First-principles data

Al₂CoNi (P4/mmm, #123)
functional: PET-OMat-S (machine-learned potential)
formation energy: -0.62 eV per atom

Au₂InPbSn₂ (R3m, #160)
functional: RPBE
density of states within about 0.2 eV of the Fermi level: 0.356 states/eV per atom

AlGa₂N₅Y₂ (R3m, #160)
functional: LDA
mean electron effective mass: 0.27 electron masses

MoN₂W (P3m1, #156)
functional: AM05
bulk modulus: 303 GPa